{"formula": "V_O + H near the interface of a-Al₂O₃ on a-InGaZnO₄", "case": "6.4 angstroms inside the InGaZnO₄ (amorphous) from interface 1", "xc": "HISS", "remark": "one site in one model; the defect moves or rebonds away from this site; a lower structure may be missing; the passivant doesn't stay bonded at the defect; includes a wider rearrangement of the stack; not checked against measurements", "passivation reaction energy (negative if exothermic) exchanging atoms with H2 molecules (Fermi level at mid-gap of amorphous InGaZnO4) [eV]": -2.34}
{"formula": "amorphous In-Ga-Zn-O (In:Ga:Zn = 3:1:2)", "case": "O atom (bonded to 2 In and 2 Zn at 2.04 to 2.15 Å), defect-free, melt-quenched sample 6", "xc": "HSE06 on r²SCAN geometries", "remark": "such values missed their lab check; a learned potential made the glass", "quadrupole coupling C_Q of ¹⁷O [MHz]": 2.85}
{"formula": "Al(CH₃)Cl(ads) → Al(CH₃)(ads) + Cl(ads) on the Co(0001) surface", "xc": "rev-vdW-DF2", "remark": "this method missed its lab check", "activation barrier from the adsorbed reactant [eV]": 0.01}
{"formula": "isolated system of one neutral xenon atom and one neutral osmium atom", "case": "pair energy minus the sum of the isolated-atom energies, lowest state found", "xc": "scalar-relativistic ωB97M-V", "remark": "not checked against measurements; lacks spin-orbit coupling, which matters here", "interaction energy (1.2 Å apart) [eV]": 140.9, "interaction energy (1.3 Å apart) [eV]": 93.10, "interaction energy (1.4 Å apart) [eV]": 61.33, "interaction energy (1.5 Å apart) [eV]": 40.66, "interaction energy (1.6 Å apart) [eV]": 27.12, "interaction energy (1.8 Å apart) [eV]": 11.91}
{"formula": "AlN (aluminum nitride)", "case": "Se-on-N substitution, charge state -1, free-carrier scattering neglected, defect concentration 1 × 10²⁰ cm⁻³, directionally averaged", "xc": "r²SCAN + T-matrix and Boltzmann transport", "remark": "this method missed its lab check on dopants that give free carriers; the defect's scattering is probably a little low", "reduction of the lattice thermal conductivity at 300 K [%]": 67, "added thermal resistivity at 300 K [m K/kW]": 5.8}
{"formula": "(111) surface of iridium with 25% of its fcc hollows occupied by oxygen in a 2×2 superstructure", "case": "F atom (bonded to Si; one of 2 alike) of intact adsorbed SiF2, 0.98 nm⁻² coverage", "xc": "r²SCAN+rVV10", "remark": "a bond of the surface opens", "bond length F-Si [Å]": 1.58, "height above the adsorbate-free surface's top heavy atom [Å]": 2.0}
{"formula": "SiClI₂* → SiI₂* + Cl* on the Si-terminated C54-TiSi₂(111) surface", "xc": "RPBE//rev-vdW-DF2", "remark": "not checked against measurements", "reaction energy (each species adsorbed separately) [eV]": 0.05}
{"formula": "Rh at an Mo site in a-Mo₂C", "case": "site average", "xc": "RPBE on r²SCAN geometries", "remark": "not checked against measurements; a learned potential made the glass", "substitution energy (against bulk Rh and bulk Mo) [eV]": 0.10}
{"formula": "coincidence interface of tetragonal MoSi2(110) with N-terminated TiN(111)", "case": "4:9 heterointerface supercell, azimuthal angle 0.1°, misfit strain of 0.9% and 0.6% accommodated in TiN", "xc": "PBEsol", "remark": "the same calculation in r2SCAN missed its lab check; an idealized interface; a lower structure may exist", "work of adhesion [J/m²]": 2.86, "work of separation (each face keeping its interfacial atoms) [J/m²]": 3.83}
{"formula": "gas-phase reaction TaH3Cp2 → TaH2Cp2 + H", "xc": "CCSD(T)//PBE0-D3(BJ)", "remark": "not checked against measurements", "reaction enthalpy at 298 K [kJ/mol]": 269.2}
{"formula": "reaction Al(N(CH3)2)2(Me-amd)* → Al(N(CH3)2)2* + Me-amd* on Al-terminated RuAl(100)", "case": "Me-amd: N,N'-dimethylacetamidinate", "xc": "optB88-vdW//rev-vdW-DF2", "remark": "the same calculation in rev-vdW-DF2 missed its lab check; the saddle is mainly another motion than the bond's breaking", "activation barrier from the adsorbed reactant [eV]": 0.77, "energy of the transition state relative to the gas-phase reactant [eV]": -2.23}
{"formula": "HfF₄ (amorphous)", "case": "reaction Hf* + F* + SiCl4(g) → HfCl* + SiFCl3(g) at a top Hf atom (originally bonded to 6 F), in-plane supercell area: 1.39 nm2", "xc": "HSE06-D3(BJ)//r²SCAN+rVV10", "remark": "not checked against measurements; one site of one small amorphous model", "reaction energy of the ligand's uptake [eV]": -0.33}